formula  space group  system  functional  remark  result
Y2Sb (yttrium antimonide)  I4/mmm  -  r2SCAN+D3(BJ)-ATM+SOC  -  DOS near EF (about ±0.4 eV) 1.003 states/eV per atom
Hf3GeN2  P63/mmc  Sb_Ge, 25% Sb  DFT-HSE06  -  DOS near EF (about ±0.4 eV) 0.273 states/eV per atom
Ni2GaS3 (nickel gallium sulfide)  Cc  -  vdW-DF3-opt2  -  DOS near EF (about ±0.4 eV) 0.791 states/eV per atom
intermetallic Pt2NiCu9  P-3m1  -  DFT-r2SCAN  -  DOS near EF (about ±0.4 eV) 0.552 states/eV per atom
LaPdSi (lanthanum palladium silicide)  P63/mmc  Al_Si, 1 in 8  DFT-PBEsol  -  DOS near EF (about ±0.4 eV) 0.803 states/eV per atom
intermetallic Sc4AuGa3  P4/mmm  -  r2SCAN+rVV10  -  DOS near EF (about ±0.4 eV) 0.598 states/eV per atom
intermetallic Y3Zn4Al7  C2/m  -  DFT-r2SCAN  -  DOS near EF (about ±0.4 eV) 0.342 states/eV per atom
intermetallic Sr3Zn11  C2/m  -  TM  -  DOS near EF (about ±0.4 eV) 0.421 states/eV per atom
Sc8Se3S4  C2/m  N_S (site 3 of 3), 1 in 8  HSEsol  -  DOS near EF (about ±0.4 eV) 0.341 states/eV per atom
PtNi2CuAl4  Pmmm  -  DFT-PBEsol  -  DOS near EF (about ±0.4 eV) 0.324 states/eV per atom
Mn4Fe2Pd2CoNi3  I4mm  -  DFT-r2SCAN  -  DOS near EF (about ±0.4 eV) 0.481 states/eV per atom; spin polarization near EF -43.37 %; highest spin moment of any atom 3.993 Bohr magnetons; ΔH_mix relative to Mn2FePdNi2 (P4mm) and Mn2FePdCo2 (P4mm) -14.21 meV atom⁻¹
HfZr2In  P4/mmm  -  DFT-r2SCAN  -  DOS near EF (about ±0.4 eV) 0.854 states/eV per atom
Y8CuSe7  I4/mmm  Te substituting for Se (site 2 of 2), 1 in 14  DFT-HSE06  -  DOS near EF (about ±0.4 eV) 0.391 states/eV per atom
HfSnS2Te2  Imma  -  DFT-PBEsol  -  DOS near EF (about ±0.4 eV) 0.305 states/eV per atom
intermetallic CoFe  P-6m2  Al_Fe, 1 in 18  DFT-PBEsol  doubtful: it relaxed to a cell whose proportions differ from the given one's by over 8%  DOS near EF (about ±0.4 eV) 1.478 states/eV per atom; spin polarization near EF 17.07 %; net spin magnetisation per cell 21.75 Bohr magnetons; highest spin moment of any atom 1.833 Bohr magnetons
Mg2Y3Au2AgIn  Cm  -  DFT-r2SCAN  -  DOS near EF (about ±0.4 eV) 0.622 states/eV per atom